Computed values

clean GaN(10-10) slab, surface Ga atom (bonded to 3 N, and to N of the adsorbate; 0.1 Å below the adsorbate-free surface's top heavy atom) beside reacted NF3 (split into N2 (with N from the slab, on Ga) and 3 × F (on Ga)), 1.01 nm⁻² coverage by r2SCAN on r2SCAN+rVV10 geometries (remark: other products may be lower) => net Bader charge of the gallium atom in the ground state 1.62 e, final-state partial charge on Ga from Bader analysis, including the charge of the core hole 1.90 e